Mg4ZnO5 (R-3m), at 12 GPa by HSE06+BSE => binding energy of the lowest zero-momentum exciton 0.719 eV, refractive index at 589 nm including excitonic effects 1.827
PbCaF₄ (P4/mmm) by HSE06+BSE => binding energy of the lowest zero-momentum exciton 1.226 eV, E_opt (first bright exciton) 4.903 eV, refractive index at 589 nm including excitonic effects 1.845
SrTiF₆ (Fm-3m), in the SrGeF₆ lattice by HSE06+BSE => binding energy of the lowest zero-momentum exciton 3.915 eV, E_opt (first bright exciton) 4.590 eV, refractive index at 589 nm including excitonic effects 1.538
RbK₂CuSe₂ (I4/mmm) by HSE06+BSE => binding energy of the lowest zero-momentum exciton 0.713 eV
LiCaCO₃F (P-6m2) by G0W0+BSE => binding energy of the lowest zero-momentum exciton 1.913 eV, refractive index at 589 nm including excitonic effects 1.573
β-cristobalite SiO₂ (I-42d), [110], [001] shear strain component = +3.6% by HSE06+BSE => binding energy of the lowest zero-momentum exciton 1.335 eV, refractive index at 589 nm including excitonic effects 1.546 [observed: unstrained SiO2 (amorphous): refractive index 1.46 (infrared); unstrained SiO2 (α-quartz, P3121): exciton binding energy 0.6 eV (single crystal, approximate, absorption edge minus first exciton peak)]
K₂SiGeH₆ (Pm) by HSE06+BSE => binding energy of the lowest zero-momentum exciton 0.636 eV, E_opt (first bright exciton) 2.609 eV, refractive index at 589 nm including excitonic effects 2.459
CsAuF₆ (R-3), (10-10) plane strained biaxially by -3% by HSE06+BSE => binding energy of the lowest zero-momentum exciton 4.267 eV
Hf3TiO8 (C2/m), -1.6% biaxial strain in the (001) plane by HSE06+BSE => binding energy of the lowest zero-momentum exciton 0.507 eV, refractive index at 589 nm including excitonic effects 2.301
K₃BiF₆ (R3) by HSE06+BSE => binding energy of the lowest zero-momentum exciton 2.119 eV, E_opt (first bright exciton) 4.163 eV, refractive index at 589 nm including excitonic effects 1.617
AlNbO₄ (Pnc2) by HSE06+BSE => binding energy of the lowest zero-momentum exciton 1.033 eV, E_opt (first bright exciton) 3.824 eV, refractive index at 589 nm including excitonic effects 2.234
SiSSe (Ima2), 4 GPa by G0W0+BSE => binding energy of the lowest zero-momentum exciton 0.424 eV, refractive index at 589 nm including excitonic effects 2.382
KHSe (I4mm) by HSE06+BSE => binding energy of the lowest zero-momentum exciton 0.948 eV, E_opt (first bright exciton) 2.471 eV
Fr₃LaF₆ (I4/m) by HSE06+BSE (remark: doubtful) => binding energy of the lowest zero-momentum exciton 1.292 eV, refractive index at 589 nm including excitonic effects 1.562
Mg₄Ta₂O₉ (P6₃/m) by HSE06+BSE (remark: doubtful: differences from other cells or methods may come from unequal k-meshes, smearings or other settings) => binding energy of the lowest zero-momentum exciton 0.951 eV
Na₂GeMoN₄ (I-4) by HSE06+BSE => binding energy of the lowest zero-momentum exciton 0.513 eV, E_opt (first bright exciton) 2.569 eV
NaSnGaF6 (P3), on the lattice of InSnGaF6 by HSE06+BSE => binding energy of the lowest zero-momentum exciton 1.434 eV, E_opt (first bright exciton) 4.182 eV, refractive index at 589 nm including excitonic effects 1.733
double perovskite Sr₂AlTaO₆ by HSE06+BSE => binding energy of the lowest zero-momentum exciton 0.750 eV, refractive index at 589 nm including excitonic effects 2.140
Ba2AlNbO6 (Fm-3m), +2.4% uniaxial strain along [111], other dimensions held by HSE06+BSE => binding energy of the lowest zero-momentum exciton 0.770 eV, refractive index at 589 nm including excitonic effects 2.261
SrZnCdF₆ (P312) by G0W0+BSE => binding energy of the lowest zero-momentum exciton 1.633 eV, refractive index at 589 nm including excitonic effects 1.493
SrC₂-I, (001) plane strained biaxially by -3% by HSE06+BSE => binding energy of the lowest zero-momentum exciton 0.698 eV, refractive index at 589 nm including excitonic effects 2.051
YMg₂SbO₆ (R3), in the YCd₂SbO₆ lattice by HSE06+BSE => binding energy of the lowest zero-momentum exciton 0.839 eV, E_opt (first bright exciton) 3.752 eV, refractive index at 589 nm including excitonic effects 2.011
TlCdF2Cl (P4mm) by HSE06+BSE => binding energy of the lowest zero-momentum exciton 0.687 eV, E_opt (first bright exciton) 3.888 eV, refractive index at 589 nm including excitonic effects 2.001
MgInGaO4 (R3m), -3% biaxial strain in the (0001) plane, other dimensions held by HSE06+BSE => binding energy of the lowest zero-momentum exciton 0.446 eV, refractive index at 589 nm including excitonic effects 1.929